Simulation summary

With r2SCAN on HSE06 geometries, we obtain for a calcium–sulfur defect pair (Ca_Hf–S_O) in monoclinic hafnium(IV) oxide (space group P21/c) (charge +1, spin 1/2, on the O site with 3 Hf at a mean 2.08 Å, about C1 symmetry, nucleus: O with 1 S at 1.64 Å, 2 Hf at 2.19 to 2.26 Å and 1 Ca at 2.38 Å, 1.64 Å from the atom with the most spin) (remark: this charge is never the stable one) a quadrupole coupling eQVzz/h of ¹⁷O of -8.16 MHz and a net spin on the atom (in its Voronoi cell) of 0.144 electrons.

Calculations on a lithium–silicon defect pair (Li_Ga–Si_Ga) in monoclinic gallium sesquioxide (charge 0, spin 1/2, on the Ga site with 4 O at a mean 1.84 Å and the Ga site with 4 O at a mean 1.84 Å, about C1 symmetry, nucleus: O with 2 Ga at 1.89 to 2.01 Å and 1 Li at 1.99 Å, with the most spin) with r2SCAN on HSE06 geometries yield a quadrupole coupling eQVzz/h of ¹⁷O of -10.5 MHz and a net spin on the atom (in its Voronoi cell) of 0.743 electrons.

Calculations on a fluorine–vacancy defect pair (F_O–V_O) in tetragonal hafnium(IV) silicate (space group I41/amd) (charge 0, spin 1/2, about Cs symmetry, nucleus: O with 1 Si at 1.63 Å and 2 Hf at 2.13 to 2.24 Å, 2.97 Å from the atom with the most spin) with DD-PBE0 on HSE06 geometries (remark: this charge is never the stable one; the sign means little, as η is near 1) yield a quadrupole coupling eQVzz/h of ¹⁷O of -2.91 MHz.

With r2SCAN on HSE06 geometries, we obtain for Rh on Hf's site in HfZrO4 (space group Pc) (polar orthorhombic phase, Hf and Zr in alternate (001) planes, charge 0, spin 1/2, about C1 symmetry, nucleus: O with 1 Hf at 2.02 Å and 2 Zr at 2.02 to 2.13 Å, 2.81 Å from the atom with the most spin) (remark: the sign means little, as η is near 1) a quadrupole coupling eQVzz/h of ¹⁷O of 0.78 MHz.

Calculations on a chlorine–niobium defect pair (Cl_O–Nb_Zr) in monoclinic zirconium(IV) oxide (space group P21/c) (charge +1, spin 1/2, on the O site with 3 Zr at a mean 2.09 Å, about C1 symmetry, nucleus: O with 1 Nb at 2.03 Å and 3 Zr at 2.16 to 2.29 Å, 2.03 Å from the atom with the most spin) with r2SCAN on HSE06 geometries yield a quadrupole coupling eQVzz/h of ¹⁷O of -1.12 MHz and a net spin on the atom (in its Voronoi cell) of 0.059 electrons.

Calculations on interstitial cobalt (Co_i) in corundum (aluminum(III) oxide) (charge +1, spin 1, about S6 symmetry, nucleus: O with 4 Al at 1.85 to 1.98 Å, 4.64 Å from the atom with the most spin, mean of 6 alike) with r2SCAN on HSE06 geometries yield a quadrupole coupling eQVzz/h of ¹⁷O of 2.27 MHz and a net spin on the atom (in its Voronoi cell) of 0.001 electrons.

Calculations on a germanium–copper defect pair (Ge_Si–Cu_i) in α-quartz silicon(IV) oxide (charge +2, spin 1/2, about C1 symmetry, nucleus: O with 2 Si at 1.65 to 1.67 Å and 1 Cu at 2.24 Å, 2.24 Å from the atom with the most spin) with r2SCAN on HSE06 geometries (remark: the sign means little, as η is near 1) yield a quadrupole coupling eQVzz/h of ¹⁷O of -4.31 MHz.

Calculations on Al on Y's site in cubic Y2O3 (space group Ia-3) (charge +1, spin 1/2, on the Y site with 6 O at a mean 2.28 Å, about C1 symmetry, nucleus: O with 1 Al at 1.87 Å and 3 Y at 2.39 to 2.57 Å, 2.77 Å from the atom with the most spin) with r2SCAN on HSE06 geometries yield a quadrupole coupling eQVzz/h of ¹⁷O of -2.14 MHz and a net spin on the atom (in its Voronoi cell) of 0.112 electrons.

With r2SCAN on HSE06 geometries, we obtain for titanium-site iridium (Ir_Ti) in rutile (titanium(IV) oxide) (charge +3, spin 1, about D2h symmetry, nucleus: O with 1 Ir at 1.89 Å and 2 Ti at 2.10 Å, 1.89 Å from the atom with the most spin, mean of 2 alike) (remark: the ground state is unsure) a quadrupole coupling eQVzz/h of ¹⁷O of 3.37 MHz and a net spin on the atom (in its Voronoi cell) of -0.041 electrons.